Simulation summary

VScY<sub>2</sub>O<sub>6</sub> (space group #146) was studied in HSE06 hybrid DFT, where its sizes of the largest moments within atomic spheres (V) equals 1.54 μB. Within r2SCAN meta-GGA, PdSiF<sub>6</sub> (space group #148) is found to have a site moments (Pd) of 1.49 μB and a site moments (F) of 0.06 μB. Within r2SCAN meta-GGA, ZnCuFe<sub>2</sub> (space group #35) is found to have a plasma frequency of 4.64 eV, a rms Fermi velocity of 5.19 ×10⁵ m/s, a resistivity times mean free path of 12.5 ×10⁻¹⁶ Ω m², a lowest plasma frequency of 2.37 eV, a highest plasma frequency of 5.59 eV and a resistivity times mean free path along best axis of 8.55 ×10⁻¹⁶ Ω m². Within r2SCAN meta-GGA, barium tetraborate (space group #31) is found to have an energy above hull of 0.0 meV/atom, a cohesive energy of 6.70 eV/atom and a density of 4.56 g/cm³. As measured, BaB4O7 (monoclinic, P21/c) has a density of 3.57 g/cm³ (single crystal). Within r²SCAN+rVV10, hafnium(IV) telluride (space group #166) is found to have a plasma frequency of 1.41 eV, a rms Fermi velocity of 3.97 ×10⁵ m/s, a resistivity times mean free path of 106 ×10⁻¹⁶ Ω m², a lowest plasma frequency of 0.59 eV, a highest plasma frequency of 1.68 eV and a resistivity times mean free path along best axis of 78.0 ×10⁻¹⁶ Ω m². Within r2SCAN meta-GGA, Na5Dy4Si4O16F (space group I-4) is found to have an elastic constant (C11) of 187 GPa, an elastic constant (C12) of 87.1 GPa, an elastic constant (C13) of 76.3 GPa, an elastic constant (C33) of 222 GPa, an elastic constant (C44) of 56.3 GPa and an elastic constant (C66) of 50.3 GPa. Within r2SCAN meta-GGA, hauerite (MnS2) (space group Pa-3) is found to have a mean spins with what they induce (Mn) of 4.85 μB. Within r2SCAN meta-GGA, FeGa2SeS3 (space group P1) is found to have a nearest neighbours (Ga–S) of 2.28 Å, a nearest neighbours (Fe–S) of 2.33 Å and a nearest neighbours (Ga–Se) of 2.40 Å. PuZnKBr<sub>6</sub> (space group #163) was studied in r²SCAN+U, where its mean Bader charge (K) equals 0.87 e, its mean Bader charge (Zn) equals 1.11 e, its mean Bader charge (Pu) equals 1.96 e and its mean Bader charge (Br) equals -0.66 e. Within r²SCAN shifted to the HSE06 gap, Ba2SrCrN4 (space group Pmmn) is found to have a refractive index at long wavelengths of 2.50, an electronic permittivity of 6.26, a refractive index at 589 nm of 2.75, a birefringence at long wavelengths of 0.073, a birefringence at 589 nm of 0.151 and an onset of direct absorption at 1 per μm of 2.50 eV. Within r²SCAN+rVV10, BaSiP2 (space group I-42d) is found to have a bulk modulus of 60 GPa. Within r2SCAN meta-GGA, Ir<sub>2</sub>NiMo (space group #139) is found to have a site moments (Mo) of -0.04 μB, a site moments (Ni) of 0.19 μB and a site moments (Ir) of 0.05 μB. AlAg<sub>4</sub> (space group #87) was studied in r2SCAN meta-GGA, where its states at the Fermi level equals 0.27 per eV per atom. Within r2SCAN meta-GGA, Pb<sub>2</sub>BaF<sub>6</sub> (space group #12) is found to have a volume of 22 Å³/atom. MgSr<sub>2</sub>P<sub>2</sub> (space group #72) was studied in r²SCAN+rVV10, where its electron effective mass equals 0.43 m_e. C<sub>6</sub>H<sub>18</sub>Cl<sub>2</sub>N<sub>6</sub>Pt (space group #14) was studied in r²SCAN+rVV10, where its distance to the next valence band equals 0.00 eV. In<sub>4</sub>RhNiSc<sub>2</sub> (space group #38) was studied in r2SCAN meta-GGA, where its reflectance (450 nm) equals 50 %, its reflectance (550 nm) equals 49 %, its reflectance (633 nm) equals 51 % and its reflectance (650 nm) equals 52 %. Within HSE06 hybrid DFT, C<sub>2</sub>H<sub>4</sub>N<sub>6</sub>O<sub>4</sub> (space group #2) is found to have a calculated band gap of 3.9 eV. Within r2SCAN meta-GGA, Fe<sub>5</sub>Ag<sub>3</sub>Sr<sub>6</sub>O<sub>10</sub>Se<sub>4</sub> (space group #21) is found to have a volume of 16 Å³/atom. Within r2SCAN meta-GGA, CsBaCO<sub>3</sub>F (space group #187) is found to have an electron density of states mass of 0.55 m_e, an effective density of conduction states at 300 K of 1e+19 per cm³, a distance to the next conduction band of 1.52 eV, a hole mass of 5.6 m_e, a hole density of states mass of 9.1 m_e and an effective density of valence states at 300 K of 6.9e+20 per cm³. YSbF<sub>8</sub> (space group #11) was studied in r2SCAN meta-GGA, where its shear modulus equals 23.4 GPa, its Young's modulus equals 60.1 GPa, its Poisson ratio equals 0.28, its density equals 4.45 g/cm³, its hydrostatic bulk modulus equals 44.2 GPa and its universal anisotropy index equals 0.31. Within r2SCAN meta-GGA, Pd8InGe2 (space group C2/m) is found to have an interband ε2 (3 eV) of 10 and an interband ε2 (5 eV) of 6.0. ZnAu<sub>6</sub>Hf<sub>2</sub> (space group #12) was studied in r2SCAN meta-GGA, where its states at Fermi level with spin-orbit coupling equals 0.34 per eV per atom. RuCoMn<sub>2</sub> (space group #123) was studied in r2SCAN meta-GGA, where its bulk modulus equals 195 GPa.